Calculated properties

Task: estimate the LAK result for W2MoGeSi5 [#8].
Answer: formation energy -0.19 eV atom⁻¹

Q: What does PET-OMat-S (machine-learned potential) give for TiReS3Se [#156] (remark: doubtful: it includes the strain energy of another functional's geometry)?
A: The formation energy is -0.67 eV atom⁻¹.

Task: estimate the DFT (PBEsol) result for HfNiSi4 [#166].
Answer: formation energy -0.43 eV atom⁻¹

Task: estimate the DFT (PBEsol) result for Hg2Mn3O5 [#139].
Answer: formation energy -1.00 eV atom⁻¹

Q: What does DFT (PBEsol) give for Fe3Co2Ni3 [#115]?
A: The formation energy is -0.02 eV atom⁻¹.

Q: What does MACE-MPA-0 (machine-learned potential) give for Nb3AlC2 [#194]?
A: The formation energy is -0.58 eV atom⁻¹.

Q: What does PET-OMat-S (machine-learned potential) give for MnFeCoNi5 [Pmm2]?
A: The formation energy is -0.09 eV atom⁻¹.

Q: What does DFT (PBEsol) give for LiBiO3 [R-3c]?
A: The formation energy is -1.25 eV atom⁻¹.

Task: estimate the PET-OMat-S (machine-learned potential) result for Pd2Ni2SiGe3 [#6].
Answer: formation energy -0.35 eV atom⁻¹

Task: estimate the DFT (PBEsol) result for Fe2NiSn [#40] (remark: doubtful: it includes the strain energy of another functional's geometry).
Answer: formation energy -0.03 eV atom⁻¹

Q: What does MACE-MPA-0 (machine-learned potential) give for Pb2Ge5Si5 [P3m1]?
A: The formation energy is 0.19 eV atom⁻¹.

Q: What does DFT (PBEsol) give for SnTiMoTe6 [#8] (remark: doubtful: it includes the strain energy of another functional's geometry)?
A: The formation energy is -0.32 eV atom⁻¹.

Q: What does DFT (r2SCAN) give for InGa [Pm-3m]?
A: The formation energy is 0.12 eV atom⁻¹.

Task: estimate the DFT (PBEsol) result for HfZrTi2O8 [#35].
Answer: formation energy -3.33 eV atom⁻¹

Task: estimate the DFT-LDA result for PbBi2SnO6 [#146].
Answer: formation energy -1.58 eV atom⁻¹

Task: estimate the MACE-MPA-0 (machine-learned potential) result for BeZnS2 [P3m1].
Answer: formation energy -0.88 eV atom⁻¹

Q: What does rVV10 give for NbW2MoSe8 [#187]?
A: The formation energy is -0.57 eV atom⁻¹.

Task: estimate the DFT (PBE) result for ZnSnPAs [#25].
Answer: formation energy -0.18 eV atom⁻¹

Q: What does PET-OMat-S (machine-learned potential) give for Ba2Ag2CTe [#187]?
A: The formation energy is 0.01 eV atom⁻¹.

Q: What does DFT (PBE) give for MnRh3Pd3P4 [#38]?
A: The formation energy is -0.53 eV atom⁻¹.

Task: estimate the SevenNet-l3i5 (machine-learned potential) result for CuIn4 [#139].
Answer: formation energy 0.04 eV atom⁻¹

Task: estimate the PBE+U result for K2MnV4O13 [I4mm].
Answer: formation energy -2.22 eV atom⁻¹

Q: What does PBE+D3(BJ) give for Al4TeSe2S [R3m]?
A: The formation energy is -0.59 eV atom⁻¹.

Task: estimate the DFT (PBEsol) result for EuPdCdIn [F-43m].
Answer: formation energy -0.39 eV atom⁻¹

Q: What does RPBE give for Ru2PtNi [#12] (remark: doubtful: it includes the strain energy of another functional's geometry)?
A: The formation energy is 0.10 eV atom⁻¹.

Q: What does PET-MAD-S 1.6 (machine-learned potential) give for HfSi [#63] (remark: doubtful: it relaxed to a cell whose proportions differ from the given one's by over 8%)?
A: The formation energy is -0.49 eV atom⁻¹.
Experiment gives HfSi (Pnma) a formation enthalpy of -142.26 kJ/mol, or -0.73719 eV/atom.

Q: What does MACE-MPA-0 (machine-learned potential) give for Hf3ZrS8 [P-4m2]?
A: The formation energy is -1.30 eV atom⁻¹.

Q: What does DFT (PBE) give for LaNi2B [P6222]?
A: The formation energy is -0.37 eV atom⁻¹.

Task: estimate the PET-OMat-S (machine-learned potential) result for MnCdSeTe [#156].
Answer: formation energy -0.28 eV atom⁻¹

Q: What does MS2 give for SrPd2As2 [#139]?
A: The formation energy is -0.80 eV atom⁻¹.

Q: What does DFT (r2SCAN) give for Hf3ZrCN3 [#160] (remark: doubtful: it includes the strain energy of another functional's geometry)?
A: The formation energy is -1.81 eV atom⁻¹.

Q: What does DFT (PBEsol) give for rutile SnO2 [#136]?
A: The formation energy is -1.78 eV atom⁻¹.
In the lab, it shows a formation enthalpy of -2.006 eV/atom (tetragonal, 298 K).